First-principles data

DFT-r2SCAN predicts that CrInS<sub>2</sub> (P6<sub>3</sub>/mmc, #194) has a formation energy per atom of -0.78 eV/atom.

r2SCAN+U predicts that α-Co2P2O7 (P21/c) has a formation energy per atom of -2.13 eV/atom.

r2SCAN+U predicts that Os<sub>3</sub>Cu<sub>3</sub>CaLiO<sub>12</sub> (R-3, #148) has a formation energy per atom of -1.39 eV/atom.

DFT-r2SCAN predicts that AuCo<sub>4</sub>Cu<sub>5</sub>Ca<sub>2</sub>Ge<sub>4</sub>O<sub>24</sub> (Fddd, #70) has a formation energy per atom of -1.41 eV/atom.

DFT-r2SCAN predicts that Co<sub>7</sub>Ge (Im-3m, #229) has a formation energy per atom of -0.01 eV/atom.

DFT-r2SCAN predicts that Fe<sub>4</sub>VTi<sub>3</sub>Sb<sub>4</sub> (P-43m, #215) has a formation energy per atom of -0.30 eV/atom.

DFT-r2SCAN predicts that SnSc<sub>2</sub> (P4/nmm, #129) has a formation energy per atom of -0.65 eV/atom.

r2SCAN+rVV10 gives MgSeO<sub>3</sub> (Pnma, #62) a formation energy per atom of -1.81 eV/atom. Experiment gives MgSeO3 (amorphous) a formation enthalpy of -1.8494 eV/atom (298 K).

r2SCAN+U+rVV10 gives H<sub>3</sub>O<sub>2</sub>Fe<sub>2</sub>As<sub>4</sub>F<sub>25</sub> (P2<sub>1</sub>/m, #11) a formation energy per atom of -2.14 eV/atom.

DFT-r2SCAN gives BeCr<sub>3</sub>P<sub>2</sub> (Pmc2<sub>1</sub>, #26) a formation energy per atom of -0.38 eV/atom.

DFT-PBEsol predicts that MnP-type VS has a formation energy per atom of -1.05 eV/atom. In the lab, VS (phase not stated) shows a formation enthalpy of -45 kcal/mol, or -0.976 eV/atom (298 K).

DFT-r2SCAN predicts that Fr2HgO2 (R-3m) has a formation energy per atom of -1.04 eV/atom.

DFT-r2SCAN gives Mn<sub>2</sub>PrSi<sub>2</sub> (I4/mmm, #139) a formation energy per atom of -0.61 eV/atom.

r2SCAN+rVV10 predicts that AuAs (Imma, #74) (ISPIN = 1) has a formation energy per atom of 0.05 eV/atom.

DFT-HSE06 predicts that ZnGe<sub>2</sub>(NH<sub>3</sub>)<sub>2</sub>(CH<sub>3</sub>)<sub>2</sub>SeS<sub>3</sub> (P1, #1) has a formation energy per atom of -0.37 eV/atom.

r2SCAN+rVV10 predicts that IrAsSe4 (P2/m) (no spin) has a formation energy per atom of -0.28 eV/atom.

DFT-r2SCAN gives NbAg<sub>2</sub>SbO<sub>6</sub> (C2/m, #12) a formation energy per atom of -1.60 eV/atom.

DFT-r2SCAN gives Cr<sub>2</sub>GeC (P6<sub>3</sub>/mmc, #194) a formation energy per atom of -0.03 eV/atom.

DFT-r2SCAN predicts that Nb3Cr2In (Fd-3m) has a formation energy per atom of 0.26 eV/atom.

DFT-r2SCAN gives In<sub>3</sub>CuO<sub>6</sub> (Ia-3, #206) a formation energy per atom of -1.47 eV/atom.

HSEsol gives YThAu2AlSn (P-4m2) a formation energy per atom of -0.81 eV/atom.

r2SCAN+rVV10 predicts that MoSnAu<sub>2</sub>S<sub>6</sub> (Imm2, #44) has a formation energy per atom of -0.11 eV/atom.

DFT-r2SCAN gives SnZrY<sub>2</sub>O<sub>6</sub> (C2, #5) a formation energy per atom of -3.25 eV/atom.

DFT-r2SCAN predicts that WSnRaO<sub>6</sub> (P312, #149) has a formation energy per atom of -2.40 eV/atom.